We ran DFT-HSE06 on a defect pair of O-site C and Hf-site Ta in ordered Hf0.5Zr0.5O2 (space group Pc, monoclinic) (polar orthorhombic phase, Hf and Zr in alternate (001) planes, charge 0, spin 1/2, on the O site with 2 Hf and 1 Zr at a mean 2.11 Å, about C1 symmetry, nucleus: Hf with 6 O at 2.05 to 2.25 Å and 1 C at 2.23 Å, 2.23 Å from the atom with the most spin) (remark: this charge is never the stable one) and found that its site spin magnetisation (Voronoi-cell integration) is 0.004 electrons and its d-projected spin magnetization within the atom's PAW sphere is 0.001 electrons. When a defect pair of O-site C and O-site S in monoclinic hafnium oxide (charge -1, spin 1/2, on the O site with 4 Hf at a mean 2.20 Å and the O site with 3 Hf at a mean 2.08 Å, about C1 symmetry, nucleus: Hf with 6 O at 2.09 to 2.21 Å and 1 S at 2.42 Å, 4.55 Å from the atom with the most spin) is calculated with r2SCAN on HSE06 geometries (remark: this charge is never the stable one), the site spin magnetisation (Voronoi-cell integration) is 0.040 electrons. We ran DD-PBE0 on HSE06 geometries on Al on Si's site next to Au on Si's site in diamond cubic Si (space group Fd-3m) (charge 0, spin 1, about C3v symmetry, nucleus: Si with 4 Si at 2.34 to 2.36 Å, 3.91 Å from the atom with the most spin, mean of 6 alike) (remark: the ground state is unsure) and found that its site spin magnetisation (Voronoi-cell integration) is 0.036 electrons. We ran DFT-HSE06 on a defect pair of La-site Y and La-site Y in hexagonal lanthanum oxide (space group P-3m1, trigonal) (charge -1, spin 1/2, about C1 symmetry, nucleus: Y with 7 O at 2.22 to 2.95 Å, part of the defect, 5.26 Å from the atom with the most spin) (remark: the defect's images may have set the spin's place) and found that its site spin magnetisation (Voronoi-cell integration) is 0.044 electrons, its p contribution to the site's PAW-sphere spin magnetisation is 0.004 electrons, its d-projected spin magnetization within the atom's PAW sphere is 0.031 electrons and its f-electron spin density integrated over the atomic PAW sphere is 0.002 electrons. When Si-site Mn in 3C-silicon carbide (space group F-43m, cubic) (3C polytype, charge +1, spin 1, about Td symmetry, nucleus: Si with 4 C at 1.88 to 1.89 Å, 5.34 Å from the atom with the most spin, mean of 12 alike) is calculated with DD-PBE0 on HSE06 geometries (remark: may be spin-contaminated), the site spin magnetisation (Voronoi-cell integration) is 0.000 electrons. We ran DFT-HSE06 on a substitutional Au atom in diamond-cubic germanium (at the measured lattice, charge -2, spin 1/2, about Cs symmetry, nucleus: Ge with 4 Ge at 2.45 to 2.46 Å, 7.94 Å from the atom with the most spin, mean of 2 alike) (remark: sensitive to the k-mesh) and found that its site spin magnetisation (Voronoi-cell integration) is 0.024 electrons, its s contribution to the site's PAW-sphere spin magnetisation is 0.003 electrons, its p contribution to the site's PAW-sphere spin magnetisation is 0.013 electrons and its d-projected spin magnetization within the atom's PAW sphere is 0.001 electrons. We ran PBEsol on HSE06 geometries on a defect pair of As-site O and As-site Se in zinc-blende gallium arsenide (space group F-43m, cubic) (charge +1, spin 1/2, about Cs symmetry, nucleus: As with 4 Ga at 2.45 to 2.47 Å, 10.24 Å from the atom with the most spin) (remark: this charge is never the stable one) and found that its site spin magnetisation (Voronoi-cell integration) is 0.006 electrons. When a defect pair of P-site S and a P-site vacancy in zinc-blende indium phosphide (charge +1, spin 1/2, about C1 symmetry, nucleus: In with 3 P at 2.56 to 2.62 Å and 1 In at 3.23 Å, 4.08 Å from the atom with the most spin) is calculated with PBEsol on HSE06 geometries (remark: this charge is never the stable one), the site spin magnetisation (Voronoi-cell integration) is 0.108 electrons. We ran DFT-HSE06 on Al on Sn's site next to In on Sn's site in rutile SnO2 (space group P42/mnm) (charge -1, spin 1/2, about Cs symmetry, nucleus: Sn with 6 O at 2.02 to 2.11 Å, 3.72 Å from the atom with the most spin) and found that its site spin magnetisation (Voronoi-cell integration) is 0.000 electrons. We ran r2SCAN on HSE06 geometries on Al on Si's site next to Si on Hf's site in HfSiO4 (space group I41/amd) (charge 0, spin 1/2, about C1 symmetry, nucleus: Hf with 8 O at 2.10 to 2.43 Å, 3.54 Å from the atom with the most spin) (remark: a lower, rearranged state exists) and found that its site spin magnetisation (Voronoi-cell integration) is -0.003 electrons. When a defect pair of O-site S and a Si-site vacancy in α-quartz silica (charge +1, spin 1/2, about C1 symmetry, nucleus: Si with 4 O at 1.59 to 1.66 Å, 2.91 Å from the atom with the most spin) is calculated with PBEsol on HSE06 geometries (remark: this charge is never the stable one), the site spin magnetisation (Voronoi-cell integration) is 0.003 electrons. We ran DD-PBE0 on HSE06 geometries on Nb on Ga's site in zinc-blende GaP (space group F-43m) (charge +1, spin 1/2, about D2d symmetry, nucleus: P with 3 Ga at 2.39 to 2.41 Å and 1 Nb at 2.42 Å, 2.42 Å from the atom with the most spin, mean of 4 alike) and found that its site spin magnetisation (Voronoi-cell integration) is 0.011 electrons. When Ir in an interstitial position in β-silicon nitride (charge +1, spin 1, about S6 symmetry, nucleus: Si with 4 N at 1.71 to 1.76 Å, 2.81 Å from the atom with the most spin, mean of 6 alike) is calculated with DFT-HSE06, the site spin magnetisation (Voronoi-cell integration) is -0.003 electrons and the p contribution to the site's PAW-sphere spin magnetisation is -0.002 electrons. When a defect pair of Zn-site Ag and Zn-site In in zincite (zinc oxide) (charge +1, spin 1/2, about C1 symmetry, nucleus: Ag with 4 O at 2.06 to 2.38 Å, part of the defect and with the most spin) is calculated with PBEsol on HSE06 geometries, the site spin magnetisation (Voronoi-cell integration) is 0.332 electrons. When a defect pair of Zr-site Si and Zr-site Si in monoclinic zirconia (charge -1, spin 1/2, about C1 symmetry, nucleus: Zr with 7 O at 2.08 to 2.46 Å, with the most spin) is calculated with PBEsol on HSE06 geometries (remark: this charge is never the stable one), the site spin magnetisation (Voronoi-cell integration) is 0.259 electrons.